CuSO4 (copper sulfate) (space group No. 112), (101) face, 11.8 Å film
functional: DFT-r2SCAN
magnetization M: 0.15 μ_B/atom

chalcopyrite silver gallium sulfide (space group No. 122), Ag-site Pd (Pd(Ag)), 12.5% Pd
functional: DFT-PBEsol
net μ_spin per cell: 0.992 μB
maximum spin magnetic moment on a single atom: 0.442 μB

Ti4FeZn (space group No. 123), (110) face, 4.2 Å film
functional: DFT-PBEsol
average distance from each atom to its closest neighbor: 2.477 Å
film thickness t from the outermost nuclear positions: 2.190 Å
shortest interatomic distance d_min: 2.311 Å

V4O2H7F (space group No. 1)
functional: DFT-r2SCAN
volumetric mass density: 3.145 g/cc
average distance from each atom to its closest neighbor: 1.799 Å
lattice constant a: 4.503 Å
b lattice parameter: 5.086 Å
c-axis lattice parameter: 6.534 Å
average distance from F to its 2 nearest neighbors: 2.014 Å

CaRuCuSi2 (space group No. 119), (100) face, 6.0 Å film
functional: DFT-PBEsol
surface formation energy: 1.59 J m⁻²

Na5Co2S4Br (space group No. 107), neutral interstitial Co (Co(i)), 36-atom cell, from the pure elements
functional: DFT-HSE06
remark: doubtful: it includes the strain energy of another functional's geometry
ΔE_f: 2.84 eV

Pd5In (space group No. 155), Pd-site Zn (Zn(Pd)) (next to 2 In and 10 Pd), 1 in 20
functional: HSE12
remark: doubtful
density of electronic states g(E) within roughly 0.4 eV on either side of the Fermi level: 0.306 states/eV per atom

NbRh (space group No. 10)
functional: DFT-r2SCAN
density of electronic states g(E) within roughly 0.4 eV on either side of the Fermi level: 0.926 states/eV per atom

Zr3Pd3PtAs4 (space group No. 8)
functional: DFT-HSE06
calculated bandgap: 0.97 eV

TaMo4Se10 (space group No. 1)
functional: HSE06+D3(BJ)
calculated bandgap: 0.00 eV

ScHfIr2 (space group No. 123), (110) face, 11.0 Å film
functional: TM
density of electronic states g(E) within roughly 0.2 eV on either side of the Fermi level: 0.696 states/eV per atom

A15 Mo3Ir
functional: WC
density of electronic states g(E) within roughly 0.4 eV on either side of the Fermi level: 1.104 states/eV per atom

Mg5In4Al (space group No. 123), (101) face, 9.4 Å film
functional: optB88-vdW
work function φ: 4.02 eV

TaNbGe (space group Pnma)
functional: DFT-r2SCAN
density of electronic states g(E) within roughly 0.4 eV on either side of the Fermi level: 0.367 states/eV per atom

MgCu2SiS4 (space group No. 121), (100) face, 13.4 Å film
functional: DFT-HSE06
calculated bandgap: 2.28 eV
experiment: bulk MgCu2SiS4 (orthorhombic, Pmn21): band gap 3.2 eV

SrTl3 (space group No. 221), (111) face, 8.4 Å film
functional: DFT-r2SCAN
density of electronic states g(E) within roughly 0.2 eV on either side of the Fermi level: 0.703 states/eV per atom